First-principles data

## ordered Hf0.5Zr0.5O2 [#7], Cr(Hf) defect, polar orthorhombic phase, Hf and Zr in alternate (001) planes, charge 0, spin 1, about C1 symmetry, nucleus: O with 1 Cr at 2.12 Å, 2 Zr at 2.14 to 2.34 Å and 1 Hf at 2.25 Å, 2.12 Å from the atom with the most spin
r2SCAN on HSE06 geometries results
¹⁷O quadrupole coupling constant: -1.71 MHz
Voronoi spin population of the atom: 0.013 electrons

## a shorted capacitor of wurtzite Al0.67Sc0.33N (0001) between Pt(111) electrodes, 8 cation planes thick, ordered alloy with zigzag chains of the rarer cation, fcc Pt strained to fit the film, abrupt single-domain model, with Ga in place of all the outermost cations at its top interface
RPBE on r2SCAN+rVV10 geometries results
remark: not checked against measurements
shift in the average of the top and bottom electron barriers on switching the polarization from down to up: 0.10 eV
up-polarity energy with respect to down polarity: -0.59 J/m²

## intermetallic ScAl [#221], Mg(Sc) defect, chemical-potential range limited by precipitation of the pure elements or by vacancies forming spontaneously, without other compounds as competing phases
PBEsol on r2SCAN geometries results
remark: not checked against measurements
Mg impurity formation energy in the Sc-rich limit, referenced to bulk Mg: 0.89 eV
Mg impurity formation energy in the Al-rich limit, referenced to bulk Mg: -0.05 eV

## indium nitride (InN) [#186], wurtzite phase, under uniaxial tensile stress in the [10-10] direction
GGA-PBEsol results
true stress at 15% elongation: 21.7 GPa
true stress at 16.7% elongation: 23.1 GPa
true stress at 17.1% elongation: 23.0 GPa
true stress at 17.5% elongation: 23.1 GPa
true stress at 17.8% elongation: 22.7 GPa

## cubic In2O3, As(O) defect, q = +3, off-site relaxation to a geometry resembling As_i + neighboring vacancy
GGA-PBEsol results
on-site force constant of As along the softest direction: 12.6 eV/Å²
As self-force constant in the principal direction of intermediate stiffness: 17.7 eV/Å²
on-site spring constant k_max of arsenic in the direction of greatest stiffness: 21.0 eV/Å²

## HCOO adsorbed on Mo(321) precovered with 6.3 Br per nm², 1.11 nm² cell
RPBE//rev-vdW-DF2 results
remark: the same calculation in rev-vdW-DF2 missed its lab check on clean surfaces
ΔE_form with H2O, CH4 and H2 gases as the energy reference: 1.81 eV
adsorption energy penalty vs. the clean surface (positive = weaker binding): 1.53 eV

## ruthenium oxide (RuO2) [#136], one C atom captured by the O monovacancy, vacancy creation plus C insertion beside 3 Ru, CH4 dissociating to supply C and give off H2, removed O at the pure element's chemical potential
r²SCAN results
remark: not checked against measurements; run without spin, though r2SCAN would give the crystal moments
dissolution energy neglecting zero-point vibrations: 5.27 eV
dissolution energy including zero-point vibrational energy: 4.71 eV

## Si(100)-(2×1) slab with one OH at the same end of every dimer in a row and one H at the opposite end, surface O atom (bonded to Si, and to Ga of the adsorbate; level with the adsorbate-free surface's top heavy atom) beside the adsorbed product of the step O-H* + GaMe3 → O-GaMe2* + CH4, adsorbed at a surface density of 0.85 × 10¹⁴ per cm²
r2SCAN ΔSCF on r2SCAN+rVV10 geometries results
remark: its lab check passed, but had no case like this; the surface is metastable, as it has a lower form; the product may have lower forms
O 1s binding energy (referenced to the vacuum level of the adsorbate-free surface, calibrated to one measured line): 534.62 eV

## aqueous oxidation of the Si(OH)F-Si back bond at an edge site of an H-capped Si10 cluster modelling silicon (100), by peracetic acid with HF, 3 additional explicit water molecules, 1 M preassociated etchant, stepwise oxidation
r2SCAN-D4/SMD//B3LYP-D4 results
remark: this method missed its lab check; the change with temperature is unreliable
log₁₀(k_TST/s⁻¹) per bond (80 °C, [preassociated etchant] = 1 M): 5.7

## Mo(CH3C(CH2)(CH3)N)((CH3)3CN) adsorbed on Si-terminated Mo5Si3(110)
r2SCAN+rVV10//rev-vdW-DF2 results
remark: the same calculation in rev-vdW-DF2 missed its lab check
ΔE_form (ref. Mo(s), CH4(g), NH3(g), H2(g)): 4.88 eV

## tantalum nitride (TaN) [#189], Mn(i) migration
r²SCAN results
remark: not checked against measurements; a lower path may be missing
E_m along [001]: 1.37 eV
upper bound on the barrier to 3D long-range migration, E_m: 1.79 eV

## titanium aluminum nitride (TiAlN2) [#141], Br(i) migration, direction of highest diffusivity, parallel to the (001) plane, at equilibrium Br replaces one N and pushes it off its site
PBEsol + harmonic transition-state theory on rescaled r2SCAN geometries and vibrations results
remark: not checked against measurements; the small cell strains the interstitial, raising its energy; the small cell strains the saddle, raising its energy; one saddle of the network is mostly a move of host atoms, with an assumed prefactor; a lower path may have been missed; most of the impurity would be trapped at vacancies, so a measured diffusivity would be lower
log₁₀ D (D in m²/s) at 100 °C: -62.5
log₁₀ D (D in m²/s) at 400 °C: -38.0
log₁₀ D (D in m²/s) at 800 °C: -26.7
activation energy for diffusion from the Arrhenius slope at 400 °C: 4.06 eV
log10 D_0 (D_0 in m²/s, T = 400 °C): -7.6